Computed values

At the harmonic transition-state theory on optB88-vdW//rev-vdW-DF2 level, the reaction ZrCpCl3* → Zr(cyclo[CCHCHCHCH])Cl3* + H* on Al-terminated D023-ZrAl3(110) (remark: the same calculation in rev-vdW-DF2 missed its lab check on barriers; further bonds break past the saddle) shows a decadic logarithm of the forward rate coefficient in s⁻¹ at 200 °C of 4.1, a decadic logarithm of the forward rate coefficient in s⁻¹ at 300 °C of 5.5, a decadic logarithm of the forward rate coefficient in s⁻¹ at 400 °C of 6.6, a log10 of the backward rate constant in site⁻¹ s⁻¹ at 300 °C and unit coverages of 2.9 and a reactive sticking coefficient at 300 °C (log10) of 0.0.
According to harmonic transition-state theory on rev-vdW-DF2, the splitting of surface-bound SiCl4 into adsorbed SiCl3 and one chlorine adatom on the silicon-terminated (110) face of Mo3Si precovered with 11.8 nitrogen atoms per square nanometer (surface cell area 1.35 nm²) (remark: this method missed its lab check on clean surfaces' barriers; the surface itself rearranges; the layer rearranges into a lower form than its reference; the layer has a lower arrangement that the search missed; counts from the reactant's rearranged layer; may include a further rebuilding of the surface) has a decadic logarithm of the forward rate coefficient in s⁻¹ at 200 °C of 7.9, a decadic logarithm of the forward rate coefficient in s⁻¹ at 300 °C of 8.6 and a decadic logarithm of the forward rate coefficient in s⁻¹ at 400 °C of 9.1.